LAK on r²SCAN geometries predicts that a hydroxyl's O at interstitial H (charge +1) in a-InGaZnO (In:Ga:Zn = 3:1:2) (remark: such values missed their lab check; a learned potential made the glass; some sites aren't minima in HSE06; some sites include a lasting rearrangement of the glass) has a size of the quadrupole coupling C_Q of ¹⁷O (mean over 29 sites) of 5.66 MHz, a size of the quadrupole coupling C_Q of ¹⁷O (lowest of 29 sites) of 2.82 MHz, a size of the quadrupole coupling C_Q of ¹⁷O (highest of 29 sites) of 7.15 MHz, a scatter (1σ) of the size of the quadrupole coupling C_Q of ¹⁷O (over 29 sites) of 0.96 MHz and a size of the quadrupole coupling C_Q of ¹⁷O (mean over the 9 sites where it's bonded to 2 In and 1 Zn) of 5.60 MHz.